Q: What does r2SCAN+rVV10 give for the reaction N-Zr(NMe2)3* + NH3 + NH3 → N-Zr(NH2)(NMe2)2* + HNMe2 + NH3 (co-reactant's ligand exchange; following N-H* + Zr(NMe2)4 → N-Zr(NMe2)3* + HNMe2; the grafted Zr is bonded to one NH and one NH2 of the surface) on β-Si3N4(0001) with 6.0 NH2 and 6.0 NH per nm² (1.50 nm² cell) (remark: charges from the smooth valence density)?
A: The QTAIM charge on the reacting Zr atom at the transition state is 2.42 e.

Q: What does r2SCAN+rVV10 give for the etch step CH3F(g) → CH3 (on 1 O) + F (on 2 Zr) (CH3F breaking its C-F bond) on bare (001)-oriented monoclinic ZrO$_2$ surface (1.07 nm² cell) (remark: the surface is metastable, as it has a lower form; charges from the smooth valence density)?
A: The q$_{Bader}$(reacting Zr) at the TS is 2.66 e, the q$_{Bader}$(reacting O) at the TS is -1.22 e, the q$_{Bader}$(reacting C) at the TS is 0.00 e and the q$_{Bader}$(reacting F) at the TS is -0.72 e.